Computed values

Mg on Si's site next to a vacancy of C in 4H-SiC [P63mc] (4H polytype, charge -2, on the C site with 4 Si at 1.88 to 1.90 Å and the Si site with 4 C at 1.88 to 1.89 Å) was studied in DFT (r2SCAN) (remark: such values missed their lab check; the frozen core may make Si's shifts 10 to 20% too large), where its Si 2p initial-state CLS (binding-energy scale, perfect-crystal reference) of one atom at a distance of 2.2 Å from the defect centre equals -0.37 eV, its initial-state Si 2p core-level binding-energy shift relative to the perfect crystal (single atom 2.3 Å from the defect center, lower value of the 2 inequivalent sites at that distance) equals -1.58 eV, its Si 2p BE shift vs. defect-free bulk in the initial-state approximation (single atom 2.3 Å from the defect centre, higher-valued of 2 environments at this distance) equals -0.47 eV and its initial-state contribution to the Si 2p XPS binding-energy shift from the pristine crystal, averaged over 4 atoms 3.2 Å from the defect centre equals -1.00 eV.